Calculations on Mg on Al's site in LiAlSi2O6 (C2/c) (in the growth that favours it most) with r2SCAN with HSE06 band edges (remark: further charges may be stable) yield a formation energy with the Fermi level at midgap of -0.58 eV.
Calculations on a Ca-on-Hf substitution paired with a Zr-on-Hf substitution in m-HfO2 with PBE0 yield a binding energy E_b (isolated defects minus complex) for (Ca(Hf)-Zr(Hf))[2-] from Ca(Hf)[2-] + Zr(Hf)[0] of 0.05 eV.
With r2SCAN with HSE06 band edges, we obtain for an Al-on-Sn substitution in Be2Sn2As3P (C2) a trap level E_t − E_v (0/-) of 0.03 eV and a trap depth E_c − E_t (0/-) of 1.33 eV.
With HSE06, we obtain for an AgMn(PO4)2(1 0 -1) slab (C2/m) (terminated by O over O and 2 O, from the bulk band edges) an IP of 9.00 eV.
Calculations on a S-on-As substitution in Ti2Ru3As2 (R3m) (Wyckoff position 3a at (0, 0, 0.74), chemical potentials most favourable to the defect) with r2SCAN with HSE06 band edges yield a defect formation energy at the valence band maximum (q = +1) of 1.68 eV and a defect formation energy at the valence band maximum (q = -1) of 3.04 eV.
With r2SCAN+rVV10 with HSE06 band edges, we obtain for F on Se's site in CsTeSe3 (P21/c) (site 4e at 0.12 0.6 0.47) (remark: further charges may be stable) a trap level E_t − E_v (0/-) of 0.56 eV and a trap depth E_c − E_t (0/-) of 0.75 eV.
Calculations on interstitial As in CuAu-ordered Ga2SbAs with r2SCAN+rVV10 with HSE06 band edges yield a trap level E_t − E_v (0/-) of 0.34 eV and a trap depth E_c − E_t (0/-) of 0.33 eV.
Calculations on interstitial Be in bromellite (BeO) with DD-RSH-CAM (remark: further charges may be stable) yield a trap level E_t − E_v (2+/+) of 7.88 eV, a trap depth E_c − E_t (2+/+) of 3.83 eV, a trap level E_t − E_v (+/0) of 7.95 eV and a trap depth E_c − E_t (+/0) of 3.76 eV.
With HSE06, we obtain for a Se-on-As substitution paired with an As-site vacancy in cubic GaAs (remark: Se_As–v_As can rearrange into a lower defect) a metastable trap level E_t − E_v (2+/+) of 0.60 eV and a metastable trap depth E_c − E_t (2+/+) of 0.75 eV.
Calculations on a Ca5Ga3(1 0 1) slab (I4/mcm) (terminated by half a layer of Ca over Ca and Ga) with r2SCAN yield a surface energy σ of 0.82 J/m^2.
With HSE06, we obtain for an O-site vacancy in Ag6W3O8(TeO3)4 (C2/c) (at (0.21, 0.06, 0.34), Wyckoff 8f) (remark: further charges may be stable) a trap level E_t − E_v (2+/0) of 1.67 eV and a trap depth E_c − E_t (2+/0) of 2.21 eV.
Calculations on a ullmannite-type PdSbS(2 1 0) slab (terminated by S (out of Sb2S2) over half a layer of Pd, Sb2S (out of Sb2S2) and Pd) with r2SCAN yield a direction-averaged surface stress (tensile positive) of 0.9 N/m.
With r2SCAN, we obtain for Sn on In's site next to a vacancy of O in InGaZnO4 (P2/m) (an ordered alloy) a trap level E_t − E_v (3+/+) of 1.16 eV.
With r2SCAN+U+rVV10, we obtain for Ti3BrCl7 (P1) a mean atomic volume of 23.9 Å3/atom.
Calculations on a random solid solution of SrMg2Sb1.476As0.524 (P-3m1) with r2SCAN+rVV10 yield a mean atomic volume of 28.6 Å3/atom.
Calculations on Sb vacancy in Ga3AlSb4 (P-43m) with r2SCAN+rVV10 with HSE06 band edges (remark: further charges may be stable) yield a no-phonon line energy for electron trapping by the defect in charge state -2 of 0.55 eV, a reorganization energy for electron capture by the q = -2 defect of 0.30 eV, a ⟨ħω⟩ (e⁻ capture, initial q = -2) of 17 meV, a lower-bound Huang-Rhys factor for capture of an electron by the defect with charge -2 of 17.5 and a classical ΔE_b for nonradiative electron capture at charge -2 of 0.05 eV.
When ZnS (phase not stated) is measured, the ionisation energy is 7.5 eV. Calculations on a ZnS(10-10) slab (P3m1) (terminated by ZnS (out of Zn3S3) over Zn2S2, from the bulk band edges) with HSE06 yield an IP of 6.81 eV.
With r2SCAN, we obtain for a Na2H4Te2O7(0 0 1) slab (P-1) (terminated by NaO over O) an outward displacement of the outermost O atoms relative to the slab centre of -0.34 Å and an outward displacement of the outermost Na atoms relative to the slab centre of -0.44 Å.
With r2SCAN+rVV10, we obtain for Ba2Pd2Zn (R-3m) an area-normalized exfoliation energy of 29.2 meV/Å², an energy of exfoliation of 99 meV/atom, an interlayer binding energy for an energetically more favourable stacking of 33.4 meV/Å², a Fermi-level DOS of the isolated layer of 0.38 per eV per atom and a work function W of the 2D sheet of 2.51 eV.
With r2SCAN with HSE06 band edges, we obtain for a S-on-O substitution in AuOF (R-3) (in equilibrium with the competing phases the host would decompose into) a defect formation energy at the valence band maximum (q = +1) of 3.90 eV and a defect formation energy at the valence band maximum (q = 0) of 4.16 eV.
Calculations on SbAs2P (Pm) with r2SCAN+rVV10 yield an area-normalized exfoliation energy of 29.0 meV/Å², an energy of exfoliation of 163 meV/atom and a work function difference ΔΦ between the two faces of the monolayer of 0.47 eV.
With r2SCAN, we obtain for a Np2Se5(1 0 1) slab (P4_2/nmc) (terminated by half a layer of Se over NpSe) a site-projected magnetic moment of the outermost Np atoms of 3.33 μ_B.
Calculations on the (1 0 0) surface of clinosafflorite (CoAs2) (terminated by As over Co, from the bulk band edges) with r2SCAN yield an IP of 5.24 eV.
With HSE06, we obtain for an Al-on-Ga substitution paired with a N-on-O substitution in β-Ga2O3 (C2/m) (remark: Al_Ga–N_O(+5) may not be converged; the host may rearrange around Al_Ga–N_O(+5)) a binding energy E_b (isolated defects minus complex) for (Al(Ga)-N(O))[5+] from Al(Ga)[0] + N(O)[4+] + h⁺ of 0.23 eV.
With r2SCAN, we obtain for a La2Si3O9(1 0 0) slab (C2/m) (terminated by O over LaO, from the bulk band edges) an electron affinity (EA) of 1.26 eV.
With r2SCAN, we obtain for a random solid solution of Ca2Ga1.5Al0.5O5 (Ima2) a mixing energy of 2.1 meV/atom, a ΔH_mix/[x(1 − x)] of 0.051 eV per shared site, a crystal density of 4.32 g/cm^3 and a volume in excess of the Vegard's law prediction of 0.1 %.
With r2SCAN with HSE06 band edges, we obtain for a Cl-on-O substitution in La3InO6 (Cmc2_1) (site 4a: 0 0.47 0.73) a no. of unpaired e⁻ (charge +1) of 0.00, a no. of unpaired e⁻ (charge 0) of 1 and a no. of unpaired e⁻ (charge -1) of 0.00.
Calculations on a Be2Ge2As3P(1 1 -1) slab (C2) (terminated by As over BeGe, from the bulk band edges) with HSE06 yield an electron affinity (EA) of 4.04 eV.
With PBE0, we obtain for Y on Al's site next to Zn on Al's site in alpha-Al2O3 (R-3c) a binding energy E_b (isolated defects minus complex) for (Y(Al)-Zn(Al))[2+] from Y(Al)[+] + Zn(Al)[+] of 0.18 eV, a binding energy E_b (isolated defects minus complex) for (Y(Al)-Zn(Al))[+] from Y(Al)[0] + Zn(Al)[+] of 0.48 eV, a binding energy E_b (isolated defects minus complex) for (Y(Al)-Zn(Al))[0] from Y(Al)[0] + Zn(Al)[0] of 0.34 eV and a binding energy E_b (isolated defects minus complex) for (Y(Al)-Zn(Al))[-] from Y(Al)[0] + Zn(Al)[-] of 0.08 eV.
With r2SCAN with HSE06 band edges, we obtain for an O-site vacancy in Sr3Ga3SbSi2O14 (P321) (Wyckoff position 6g (0.09, 0.22, 0.77)) (remark: further charges may be stable; From another starting structure this defect rearranged the whole cell, so a lower form exists, its energies are upper limits, and its levels may be wrong) a FWHM at 300 K of the luminescence from hole capture by a centre of charge +1 of 0.74 eV.
Calculations on interstitial N in orthorhombic MgGeN2 (Pna21) with r2SCAN with HSE06 band edges yield a no-phonon line energy for electron trapping by the defect in charge state +1 of 2.61 eV, a reorganization energy for electron capture by the q = +1 defect of 0.86 eV, a ⟨ħω⟩ (e⁻ capture, initial q = +1) of 121 meV, a lower-bound Huang-Rhys factor for capture of an electron by the defect with charge +1 of 7.1, a classical ΔE_b for nonradiative electron capture at charge +1 of 0.90 eV and a free-to-bound emission peak (radiative electron capture, initial q = +1) of 1.75 eV.
With HSE06, we obtain for the (100) surface of iridarsenite (IrAs2) (P21/c) (ending in As over Ir, from the bulk band edges) an IP of 5.45 eV.